DFT results

## Au2Cr [No. 62]
HSE06 hybrid DFT results
density of states within about 0.4 eV of the Fermi level: 0.341 states/eV per atom
largest spin moment on one atom: 4.105 μB

## Ca2YTe3 [P-3m1]
r2SCAN meta-GGA results
elastic constant C33: 75.65 GPa
elastic constant C44: 39.47 GPa
Poisson's ratio (Hill average): 0.243
longitudinal speed of sound in a polycrystal: 4.197 km/s
transverse speed of sound in a polycrystal: 2.445 km/s
elastic Debye temperature: 256.8 K

## FePt4PdAs [P4/mmm], on the lattice of FePt4PdP
GGA-PBEsol results
mean distance to the nearest neighbour: 2.536 Å
mean distance from the As site to its 8 nearest neighbours: 2.478 Å

## Cd5HgS3Se2Te [No. 8], -0.8% isotropic strain within the (001) plane
HSE06 hybrid DFT results
theoretical smallest direct gap: 1.063 eV
energy relative to the unstrained cell: 0.931 meV/atom
mean in-plane stress, positive in tension: -0.550 GPa